Calculated properties

formula & system & theory & remark & result \\
\hline
Mo(C6H6)2 adsorbed on bare Mo(110) & coverage 0.89 per nm², intact & rev-vdW-DF2 & the same calculation in r2SCAN+rVV10 missed its lab check; partly dissociated, with a bond stretched by over 18% & adsorption energy (negative if bound) -4.18 eV \\
SiH(CH3)3 on ruthenium(0001) with a Me-amd precoverage of 3.1 per nm² & 1.59 nm² cell, Me-amd: N,N'-dimethylacetamidinate & rev-vdW-DF2 & this method missed its lab check on clean surfaces & adsorption energy (negative if bound) -0.39 eV \\
Rh(MeCp)(chd) adsorbed on Rh(111) precovered with 10.2 H per nm² & 1.57 nm² cell, chd: 1,3-cyclohexadiene & optB88-vdW//rev-vdW-DF2 & the same calculation in rev-vdW-DF2 missed its lab check on clean surfaces & adsorption energy (negative if bound) -1.28 eV; change in adsorption energy from the clean surface (positive if weaker) 0.09 eV \\
NH2 adsorbed on GaN(0001), with three F for every four top Ga atoms & coverage 0.95 per nm², intact & HSE06-D3//r2SCAN+rVV10 & not checked against measurements; the slab has an unscreened polarization field; a bond of the surface opens & adsorption energy (negative if bound) -2.04 eV \\
RuO4 on clean monoclinic HfO2(001) & adsorbed as the whole molecule, 0.95 per square nanometre & RPA@PBEsol//r2SCAN+rVV10 & not checked against measurements; the surface is metastable, as it has a lower form; a bond of the surface opens & adsorption energy (negative if bound) -2.94 eV \\
Ir(EtCp)(cod) adsorbed on Ir(100) & cod: 1,5-cyclooctadiene & r2SCAN+rVV10//rev-vdW-DF2 & the same calculation in rev-vdW-DF2 missed its lab check & adsorption energy (negative if bound) -2.23 eV; formation energy (against Ir(s), CH4(g) and H2(g)) 15.04 eV \\